Calculated properties

DFT (PBEsol) predicts that hexagonal Pt2BaGe in #194 has a DOS near EF (about ±0.2 eV) of 0.489 states/eV per atom.

DFT-LDA predicts that tetragonal Ni2FeV in #123 (remark: doubtful) has a DOS near EF (about ±0.2 eV) of 0.829 states/eV per atom, an average Fermi velocity of 1.857 10⁵ m/s, a spin polarisation near the Fermi level of -80.82 % and a maximum site-projected spin moment of 1.234 μ_B.

DFT (PBEsol) predicts that hexagonal Hf4C2AsSe in #187 (ε_biax = -2.25% in the (0001) plane) has a DOS near EF (about ±0.2 eV) of 0.287 states/eV per atom, a strain energy Es of 16.09 meV/atom and a mean biaxial stress (tension positive) of -7.359 GPa.

HSE06 hybrid DFT predicts that monoclinic Ga2Li2La3 in #12 has a DOS near EF (about ±0.2 eV) of 0.794 states/eV per atom.

WC gives monoclinic ZnPt2Si2 in #12 a DOS near EF (about ±0.2 eV) of 0.284 states/eV per atom.

LDA (VWN) predicts that orthorhombic CuFe2Zr3 in #65 has a DOS near EF (about ±0.2 eV) of 0.731 states/eV per atom.

r2SCAN+rVV10 predicts that rhombohedral BiHf2As in #166 has a DOS near EF (about ±0.2 eV) of 0.393 states/eV per atom and an average Fermi velocity of 4.363 10⁵ m/s.

DFT (PBEsol) gives orthorhombic Al3Fe2Mn in #65 (under 4 GPa pressure) a DOS near EF (about ±0.2 eV) of 0.889 states/eV per atom, a spin polarisation near the Fermi level of -65.71 %, a maximum site-projected spin moment of 2.214 μ_B, a magnetocrystalline anisotropy energy (MAE, easy axis positive) of -0.013 meV/atom, a MAE per unit volume (positive for easy-axis anisotropy) of -0.180 MJ/m³ and a M_orb for the most magnetic atomic species of 0.033 μ_B.

BEEF-vdW predicts that Au3Bi in I4/mmm has a DOS near EF (about ±0.2 eV) of 0.403 states/eV per atom and an average Fermi velocity of 7.160 10⁵ m/s.

DFT (PBEsol) predicts that tetragonal Al2CoRh2 in #139 has a DOS near EF (about ±0.2 eV) of 1.028 states/eV per atom, a spin polarisation near the Fermi level of -60.34 % and a maximum site-projected spin moment of 1.852 μ_B.

OFR2 predicts that tetragonal TiZr4C4 in #87 has a DOS near EF (about ±0.2 eV) of 0.299 states/eV per atom.

DFT-LDA gives InAu2Sb in P4/mmm (+1% uniaxial strain along [100], other dimensions held) a DOS near EF (about ±0.2 eV) of 0.388 states/eV per atom, an average Fermi velocity of 10.80 10⁵ m/s, a strain energy Es of 1.007 meV/atom and an axial stress under uniaxial loading (tensile positive) of 1.238 GPa.

r2SCAN-L predicts that Fe2AlSi in P4/mmm has a DOS near EF (about ±0.2 eV) of 0.891 states/eV per atom and an average Fermi velocity of 2.710 10⁵ m/s.

WC predicts that Mn4NiGa5 in P4/mmm has a DOS near EF (about ±0.2 eV) of 0.494 states/eV per atom, a spin polarisation near the Fermi level of -21.90 % and a maximum site-projected spin moment of 2.608 μ_B.

r2SCAN meta-GGA predicts that ScAuIn5 in P4/mmm has a DOS near EF (about ±0.2 eV) of 0.396 states/eV per atom.

DFT (PBEsol) predicts that monoclinic SnIr in #14 has a DOS near EF (about ±0.2 eV) of 0.190 states/eV per atom.

DFT (PBEsol) gives MoVS2Se2 in P-6m2 a DOS near EF (about ±0.2 eV) of 0.404 states/eV per atom, a spin polarisation near the Fermi level of -40.96 % and a maximum site-projected spin moment of 0.839 μ_B.

LDA (VWN) gives Zr2Ta2NbNi in C2/m (remark: doubtful: the average over energy may be far from the value at the Fermi level itself, and can even change the other way) a DOS near EF (about ±0.2 eV) of 1.002 states/eV per atom.

HSE06 hybrid DFT predicts that tetragonal Al4Ru5Ti in #123 has a DOS near EF (about ±0.2 eV) of 0.431 states/eV per atom.

AM05+SOC predicts that hexagonal AlPtMn in #194 has a DOS near EF (about ±0.2 eV) of 0.658 states/eV per atom, a maximum site-projected spin moment of 3.457 μ_B and a maximum absolute m_orb over all atomic sites of 0.039 μ_B.

DFT (PBEsol) predicts that tetragonal AlPt2Cd in #123 has a DOS near EF (about ±0.2 eV) of 0.285 states/eV per atom, an average Fermi velocity of 8.362 10⁵ m/s, a G_Hill of 54.03 GPa, a Hill-averaged Young's modulus of 147.2 GPa, an elastic constant C11 of 257.5 GPa and an elastic constant C12 of 118.5 GPa.

DFT-LDA gives orthorhombic ordered SnSe0.5Te0.5 in #31 (lattice fixed to that of Ge2SeTe) a DOS near EF (about ±0.2 eV) of 0.083 states/eV per atom.

DFT (PBEsol) gives tetragonal TiS2 in #136 a DOS near EF (about ±0.2 eV) of 0.135 states/eV per atom.

r2SCAN meta-GGA predicts that Fe3Co4Mn3 in P3m1 (on the lattice of Fe3Co4Pd3) has a DOS near EF (about ±0.2 eV) of 0.902 states/eV per atom, a spin polarisation near the Fermi level of -66.98 % and a maximum site-projected spin moment of 3.708 μ_B.

rSCAN predicts that hexagonal Ta2N in #162 (ε_biax = +1.5% in the (0001) plane, all other strains zero) has a DOS near EF (about ±0.2 eV) of 0.336 states/eV per atom.

DFT (PBEsol) predicts that tetragonal AlRh6Zr in #123 (ε_biax = +2% in the (001) plane, all other strains zero) has a DOS near EF (about ±0.2 eV) of 0.836 states/eV per atom, a strain energy Es of 16.89 meV/atom and a mean biaxial stress (tension positive) of 9.385 GPa.

HSE06 hybrid DFT predicts that RuPt in Pm-3m (on the lattice of RuAl) has a DOS near EF (about ±0.2 eV) of 0.680 states/eV per atom and an average Fermi velocity of 7.648 10⁵ m/s.

DFT (PBEsol) predicts that tetragonal Ti2CuSb3 in #115 has a DOS near EF (about ±0.2 eV) of 0.773 states/eV per atom.

rev-vdW-DF2 gives monoclinic WSe2 in #11 (remark: doubtful) a DOS near EF (about ±0.2 eV) of 0.188 states/eV per atom.

DFT (PBEsol) gives TiAl3-type Pd3Ta (ε_biax = -0.5% in the (110) plane) a DOS near EF (about ±0.2 eV) of 0.355 states/eV per atom, an average Fermi velocity of 5.303 10⁵ m/s, a strain energy Es of 1.169 meV/atom and a mean biaxial stress (tension positive) of -2.259 GPa.

WC gives trigonal Al3Pt2 in #164 (-2.4% strain applied along the [0001] axis) a DOS near EF (about ±0.2 eV) of 0.182 states/eV per atom.

DFT (PBEsol) predicts that orthorhombic Ni3Pt2CoFe2 in #47 (under 8 GPa pressure) has a DOS near EF (about ±0.2 eV) of 0.687 states/eV per atom, a spin polarisation near the Fermi level of -41.37 % and a maximum site-projected spin moment of 2.874 μ_B.